Calculated properties

Compound, Space group, System, Method, Remark, Result
Ca₄LaAsTe₄, I4/m, -, r2SCAN+rVV10, -, energy of formation -1.86 eV per atom
Ta35MoN18, Cm, (112) surface, r²SCAN, -, surface energy 3.08 J/m²
ScTiN₂ (101̄4), R3̄m, -, r²SCAN, -, work function 2.44 eV
CaHf₄O₉ (211), I4̄, -, r²SCAN, may be polar, surface energy 1.42 J/m²